{"formula": "PtCo2", "sg": "Immm", "xc": "r2SCAN meta-GGA", "states at the Fermi level per eV per atom of its element (Co 3d)": 1.12, "states at the Fermi level per eV per atom of its element (Pt 5d)": 0.39}
{"formula": "AlNi14Cr", "sg": "P4/mmm", "xc": "r2SCAN meta-GGA", "states at the Fermi level per eV per atom of its element (Cr 3d)": 0.87, "states at the Fermi level per eV per atom of its element (Ni 3d)": 0.94, "states at the Fermi level per eV per atom of its element (Al 3p)": 0.18}
{"formula": "Ir3RuHf4", "sg": "I4/mmm", "xc": "r2SCAN meta-GGA", "states at the Fermi level per eV per atom of its element (Hf 5d)": 0.42, "states at the Fermi level per eV per atom of its element (Ru 4d)": 0.47, "states at the Fermi level per eV per atom of its element (Ir 5d)": 0.38}
{"formula": "BiZn2Pd9", "sg": "P4/mmm", "xc": "r2SCAN meta-GGA", "states at the Fermi level per eV per atom of its element (Pd 4d)": 0.87, "states at the Fermi level per eV per atom of its element (Zn 3d)": 0.012, "states at the Fermi level per eV per atom of its element (Bi 6s)": 0.035, "states at the Fermi level per eV per atom of its element (Bi 6p)": 0.23}
{"formula": "InSr4Si", "sg": "C2/c", "xc": "r2SCAN meta-GGA", "states at the Fermi level per eV per atom of its element (Sr 4d)": 0.20, "states at the Fermi level per eV per atom of its element (In 5s)": 0.006, "states at the Fermi level per eV per atom of its element (In 5p)": 0.72, "states at the Fermi level per eV per atom of its element (Si 3p)": 0.30}
{"formula": "SnBiAgSe4", "sg": "Imma", "xc": "r²SCAN+rVV10", "states at the Fermi level per eV per atom of its element (Ag 4d)": 0.016, "states at the Fermi level per eV per atom of its element (Bi 6s)": 0.033, "states at the Fermi level per eV per atom of its element (Bi 6p)": 0.001, "states at the Fermi level per eV per atom of its element (Sn 5s)": 0.003, "states at the Fermi level per eV per atom of its element (Sn 5p)": 0.001, "states at the Fermi level per eV per atom of its element (Se 4p)": 0.057}
{"formula": "AuPtMgY", "sg": "F-43m", "xc": "r2SCAN meta-GGA", "states at the Fermi level per eV per atom of its element (Y 4d)": 0.86, "states at the Fermi level per eV per atom of its element (Pt 5d)": 0.21, "states at the Fermi level per eV per atom of its element (Au 5d)": 0.071}
{"formula": "Au3LaSi2", "sg": "C2/m", "xc": "r2SCAN meta-GGA", "states at the Fermi level per eV per atom of its element (La 5d)": 0.46, "states at the Fermi level per eV per atom of its element (La 4f)": 0.085, "states at the Fermi level per eV per atom of its element (Au 5d)": 0.11, "states at the Fermi level per eV per atom of its element (Si 3p)": 0.38}
{"formula": "Ca6Ag16N", "sg": "Im-3m", "xc": "r2SCAN meta-GGA", "states at the Fermi level per eV per atom of its element (Ca 3d)": 0.26, "states at the Fermi level per eV per atom of its element (Ag 4d)": 0.035, "states at the Fermi level per eV per atom of its element (N 2p)": 0.13}
{"formula": "Ru4Zr3Hf", "sg": "R-3m", "xc": "r2SCAN meta-GGA", "states at the Fermi level per eV per atom of its element (Hf 5d)": 0.16, "states at the Fermi level per eV per atom of its element (Zr 4d)": 0.19, "states at the Fermi level per eV per atom of its element (Ru 4d)": 0.16}
{"formula": "niobium(IV) oxide (NbO2)", "sg": "I41/amd", "xc": "r2SCAN meta-GGA", "states at the Fermi level per eV per atom of its element (Nb 4d)": 0.55, "states at the Fermi level per eV per atom of its element (O 2p)": 0.073}
{"formula": "Ga8Cu3Ni2", "sg": "Cmmm", "xc": "r2SCAN meta-GGA", "states at the Fermi level per eV per atom of its element (Ni 3d)": 0.30, "states at the Fermi level per eV per atom of its element (Cu 3d)": 0.080, "states at the Fermi level per eV per atom of its element (Ga 4s)": 0.052, "states at the Fermi level per eV per atom of its element (Ga 4p)": 0.26}